NaCd<sub>2</sub>GaS<sub>4</sub> (I-42m, no. 121)
functional: DFT-r2SCAN
hole effective mass in the ab plane: 1.1 mₑ
c-axis hole mass m<sub>h</sub>,c: 0.58 mₑ

Ca2Ni3B6 (Cmmm)
functional: DFT-r2SCAN
average Bader volume of Ca: 11.0 Å3
average Bader volume of Ni: 11.9 Å3
average Bader volume of B: 9.6 Å3

Ni<sub>2</sub>CoV<sub>3</sub>(PO<sub>4</sub>)<sub>6</sub> (P1, no. 1)
functional: r2SCAN+U shifted to the HSE06 gap
principal refractive index at 589 nm (43° from a): 2.16
refractive index at 589 nm for light polarized nearly perpendicular to the ab plane: 2.18
589 nm refractive index along an indicatrix axis inclined at 17° to b: 2.20

HfPd<sub>6</sub>Ga (P4/mmm, no. 123)
functional: DFT-r2SCAN
average net Bader charge per Hf atom: 1.86 e
average net Bader charge per Pd atom: -0.42 e
average net Bader charge per Ga atom: 0.66 e

La<sub>2</sub>Zn<sub>2</sub>SbAsO<sub>2</sub> (P4mm, no. 99)
functional: DFT-r2SCAN
elastic tensor component C<sub>11</sub>: 161 GPa
elastic tensor component C<sub>12</sub>: 33.5 GPa
elastic tensor component C<sub>13</sub>: 42.4 GPa
elastic tensor component C<sub>33</sub>: 91.6 GPa
elastic tensor component C<sub>44</sub>: 26.9 GPa
elastic tensor component C<sub>66</sub>: 39.4 GPa

GdHCl<sub>2</sub> (P6<sub>3</sub>/mmc, no. 194)
functional: r2SCAN+rVV10
magnitude of C<sub>Q</sub>(H): 0.037 MHz
highest pure quadrupole resonance frequency of hydrogen: 0.028 MHz
principal EFG component V<sub>zz</sub> at the Cl site: 0.34 ×10²¹ V/m²
EFG asymmetry (Cl): 0.03
magnitude of C<sub>Q</sub>(Cl): 0.668 MHz
highest pure quadrupole resonance frequency of chlorine: 0.334 MHz

TlCdTeCl (P3m1)
functional: r2SCAN shifted to the HSE06 gap+SOC
calculated absorption onset energy minus bandgap: 0.02 eV
direct absorption onset at α = 10 μm⁻¹: 2.91 eV
coefficient of direct absorption for 589 nm light: 0.00 per μm
ideal solar conversion efficiency of a 0.5 micron thick PV cell without phonon-assisted absorption: 17.8 %

Hf2Hg (I4/mmm)
functional: DFT-r2SCAN
unscreened plasma energy of the conduction electrons: 4.02 eV
minimum Drude plasma frequency over polarization directions: 3.09 eV
energy of the lowest plasmon mode: 13.66 eV
solar energy absorption of an opaque layer: 49 %
light transmittance τ<sub>v</sub> of a 10 nm layer: 22 %
hyperbolic bandwidth: 0.00 eV